Simulation summary

formula, space group, method, result
Sr3SnI2, Fddd, "AMSET without the carriers' screening of phonons (r²SCAN's bands fitted to HSE06's, with spin-orbit coupling)", "μ_e (AMSET, 900 K) 13 cm² V⁻¹ s⁻¹; maximum n-type power factor at 900 K (AMSET) 12.8 μW/(cm K²); S (AMSET, n_e = 10¹⁹ cm⁻³, T = 900 K) -427 μV/K; maximum n-type thermoelectric figure of merit at 900 K for an assumed κ_L 0.77; electron mobility μ_e at 900 K along the second-highest-mobility axis (AMSET) 14 cm² V⁻¹ s⁻¹; intrinsic electron–polar-phonon scattering rate at 900 K 287.9 per ps"
ErMn4Fe2Sn6, Cmm2, r2SCAN, heat of formation -0.15 eV per atom